First-principles data

A manganese substitutional on gallium (MnGa) in Ga3AlP4 (#215) (ordered alloy) was studied in DD-RSH-CAM (remark: this charge state isn't settled), where its nearest-neighbour distance dNN of Mn (neighbour: P), charge +1 equals 2.42 Å, its off-center displacement of Mn (charge state +1) equals 0.03 Å, its nearest-neighbour distance dNN of Mn (neighbour: P), charge 0 equals 2.45 Å, its off-center displacement of Mn (charge state 0) equals 0.00 Å, its nearest-neighbour distance dNN of Mn (neighbour: P), charge -1 equals 2.46 Å and its off-center displacement of Mn (charge state -1) equals 0.00 Å.
Within DFT-PBEsol, a cluster of 4 W atoms on the bare monoclinic WO3(001) surface (prior to any reaction with the substrate) (remark: the same calculation in r2SCAN+rVV10 missed its lab check; may include a change of the surface itself; an atom lies within the surface; rests on an intact structure that is metastable against reacting with the surface) is found to have an energy of the non-flat (heaped or upright) geometry referenced to the flat-lying geometry of 0.42 eV.
The recoil ejection of GeF3 from the surface of clean Ge(100)-p(2×2) buckled-dimer surface after addition of 15.6 F atoms per nm² (3.807 eV of recoil energy imparted along the outward normal to the entire GeF3 moiety, attached via 1 Ge–Ge bond with its Ge lying 1.12 Å beneath the topmost atom, 1.28 nm² simulation cell, 0 K, single run) was studied in r²SCAN molecular dynamics, where its GeF3 displacement along the outward normal at t = 24.39 fs equals 0.560 Å, its GeF3 displacement along the outward normal at t = 50.54 fs equals 1.06 Å, its GeF3 displacement along the outward normal at t = 79.96 fs equals 1.51 Å, its GeF3 displacement along the outward normal at t = 125.73 fs equals 2.02 Å and its GeF3 displacement along the outward normal at t = 184.57 fs equals 2.51 Å.
Within HSE06 on r²SCAN geometries, an O atom (bonded to 3 In and 1 Zn at 1.94 to 2.15 Å) in amorphous indium zinc oxide with an atomic In:Zn ratio of 1:3 (melt-quench model no. 5, without defects) (remark: such values missed their lab check; a learned potential made the glass; the sign means little, as η is near 1) is found to have a ¹⁷O quadrupolar coupling constant C_Q of -2.07 MHz.
The recoil ejection of H from the surface of initially adsorbate-free W(110) slab with H added at an areal density of 10.6 nm⁻² (momentum imparted along the outward normal to the topmost atom, H, held to the surface by 3 H-W bonds, 0.85 nm² surface cell at 0 K) was studied in PBEsol on r²SCAN geometries (remark: the same calculation in r2SCAN missed its lab check on differences between elements' cohesive energies), where its vertical dissociation energy for removing a neutral hydrogen atom at fixed geometry equals 3.33 eV.
Within HSE06-D3(BJ)//r²SCAN+rVV10, the etch step (*Si)2(*SiF)SiF + Cl(g) → (*Si)2SiClF + *SiF• (Cl• breaking the Si-Si dimer bond) on Si(100)-(2×1), with one F on each dimer atom (1.18 nm² cell) (remark: not checked against measurements; without the halogen atom's spin-orbit coupling) is found to have an E(product) − E(separated reactants) of -2.23 eV.
Interstitial Fe in zinc-blende GaAs (F-43m) (net spin 4 μB at charge +2 and 3 μB at charge +1, in a metastable form at charge +1) was studied in DD-r²SCAN (remark: such barriers missed their lab check, and real ones can be far lower), where its Marcus barrier for conduction-band electron capture by the +2 charge state equals 1.23 eV and its Marcus barrier for valence-band hole capture by the +1 charge state equals 0.05 eV.
The etch step (*O)SiF3 + HF(g) + NH3(g) → *OH + NH3(g) + SiF4(g) (HF breaking the last Si-O back bond, with NH3 as the proton's relay; once the site has reacted with 1 HF) on F-terminated α-quartz SiO2(0001) (9.7 F/nm²) (supercell cross-section 1.44 nm²) was studied in r²SCAN+rVV10 (remark: one edge is a state of the slab's back), where its calculated initial thin-slab band gap including surface states equals 6.56 eV and its calculated HOMO–LUMO gap of the thin slab after the step (including surface states, any gaseous product removed) equals 6.49 eV.
Within HSE06 on r²SCAN geometries, an O atom (bonded to 2 In and 2 Zn at 1.94 to 2.23 Å) in amorphous indium zinc oxide with an atomic In:Zn ratio of 1:2 (melt-quench model no. 4, without defects) (remark: such values missed their lab check; a learned potential made the glass; the sign means little, as η is near 1) is found to have a ¹⁷O quadrupolar coupling constant C_Q of 2.00 MHz.
A Zn atom (bonded to 4 O; 3.34 Å from the defect) at an O vacancy with one H 2.5 Å away (charge -1; as H on metal; the missing O was bonded to 1 Ga and 2 Zn; the metals nearest to the vacant site are Ga at 1.6 Å, Zn at 1.7 Å, Zn at 2.2 Å, Ga at 2.9 Å and Ga at 3.3 Å) in amorphous gallium zinc oxide with an atomic Ga:Zn ratio of 1:1 was studied in DFT-r2SCAN (remark: not checked against measurements; a learned potential made the glass; metals trap two of the electrons; without the cell's charged background, about 0.2 eV higher per unit of positive charge; with the core hole its sign may differ), where its initial-state Zn 1s core-level shift (CLS) from the mean Zn binding energy in the defect-free film equals 0.30 eV and its change in the atom's initial-state Zn 1s binding energy on introducing the defect equals -0.11 eV.
Within ωB97M(2) with measured sublimation enthalpies, the reaction Ru(CH2CHCHCH2)(PhEt)(g) + 13 O2(g) → Ru(s) + 12 CO2(g) + 6 H2(g) + 2 H2O(g) (PhEt: ethylbenzene) (remark: the same calculation in ωB97M-V missed its lab check) is found to have an enthalpy of reaction at 298 K of -54.62 eV.
the reaction iPr-dad* → 2 CH3CH(CH3)NCH* on Al-terminated NiAl(100) (iPr-dad: 1,4-diisopropyl-1,4-diazabutadiene) was studied in r²SCAN+rVV10//rev-vdW-DF2 (remark: the same calculation in rev-vdW-DF2 missed its lab check), where its activation energy from the adsorbed reactant equals 0.87 eV and its apparent activation barrier, referenced to the gas-phase reactant equals -3.60 eV.